Simulation summary

optB86b-vdW run on Ti2MoBi in P4/mmm, neutral Bi vacancy, 32-atom cell, from the pure elements (remark: doubtful: it includes the strain energy of another functional's geometry) finished: formation energy E_f = 1.4 eV